First-principles data

free-standing (101) slab of tetragonal (P42/nmc) ZrO2 with 6 cation layers, indexed on a 3.6 × 3.6 × 5.2 Å cell, bare, doped with 1 Ta for Zr and 1 N for O per 45 Å² cell, dopants in the middle layers
functional: r2SCAN+rVV10
remark: not checked against measurements
nearest Ta–N separation: 1.90 Å
mean bond-vector change far from the dopant atoms: 0.05 Å